| Compound | Space group | System | Theory | Remark | Formation energy relative to that of off-center C on V's site [eV] | Formation energy above that of the most favorable C site, at the V-rich extreme where the formation energy of a native defect falls to zero [eV] | Formation energy above that of the most favorable C site, at the Si-rich extreme where the formation energy of a native defect falls to zero [eV] | Relative formation energy of C (most stable site = 0) at chemical potentials midway between the two limits [eV] |
|---|---|---|---|---|---|---|---|---|
| vanadium disilicide (VSi₂) | P6₂22 | vacancy–C complex (v_V–Cᵢ), in a hole beside the vacant site | DFT-r2SCAN | not checked against measurements | -0.94 | 2.86 | 0.00 | 0.84 |